optB88-vdW//rev-vdW-DF2 run on Al(CH3)3F(a) + MoF4(a) → Al(CH3)2F(a) + Mo(CH3)F4(a) on a Mo(110) surface (remark: this method puts whole depositions too far uphill; a pose with a barely broken bond is lower) finished: ΔE_rxn (species adsorbed separately) = -0.17 eV
rev-vdW-DF2//r2SCAN+rVV10 run on bare TiN(100), reaction phenol → OPh* + H* (by O-H scission, with the H going to the surface's N), 1.16 nm² cell (remark: not checked against measurements) finished: E(adsorbed products) − E(separated reactants) = -1.12 eV